DFT results

(111)-oriented vacancy-ordered double perovskite Cs₂TeCl₆ surface, 18.1-Å-thick slab by SCAN (remark: doubtful: it includes the strain energy of another functional's geometry) → surface energy 0.08 J/m2
CdHg2Zn2S5 [R3m], (11-20) surface, 4.0 Å film by r²SCAN → surface energy 0.27 J/m2
(001)-oriented Fe₂Pt₂Pd₅ surface [C2/m, monoclinic], 7.8-Å-thick slab by MACE-MPA-0 (machine-learned potential) → surface energy 1.85 J/m2
(100)-oriented MgPd₈ surface [I4/mmm, tetragonal], 4.1-Å-thick slab by EAM (force field) → surface energy 1.80 J/m2
(110)-oriented Ir₅Pt surface [P4/mmm, tetragonal], 3.8-Å-thick slab by GGA-PBEsol → surface energy 3.08 J/m2
LaAu2GaSi [P4/nmm], (100) surface, 4.3 Å film by r²SCAN → surface energy 1.17 J/m2
(100)-oriented HfTa₂N surface [P4/nmm, tetragonal], 6.5-Å-thick slab by PET-OMAD-S (machine-learned potential) → surface energy 2.61 J/m2
(100)-oriented RaBiO₂I surface [Cmcm, orthorhombic], 6.2-Å-thick slab by GGA-PBEsol → surface energy 0.64 J/m2
CaAuZn3 [Cmcm], (110) surface, 5.1 Å film by vdW-DF3-opt2 (remark: doubtful: it includes the strain energy of another functional's geometry) → surface energy 0.85 J/m2
(10-10)-oriented TlAlMo₂O₈ surface [P-3m1, trigonal], 4.8-Å-thick slab by DFT-LDA (remark: doubtful: it includes the strain energy of another functional's geometry) → surface energy 1.97 J/m2
(001)-oriented TiPdP surface [Pnma, orthorhombic], 3.6-Å-thick slab by HSE12s (remark: doubtful: it includes the strain energy of another functional's geometry) → surface energy 1.84 J/m2
(110)-oriented ordered InAs₀.₅Sb₀.₅ surface [I-42d, tetragonal], 8.9-Å-thick slab by MS-B86bl (remark: doubtful: it includes the strain energy of another functional's geometry) → surface energy 0.37 J/m2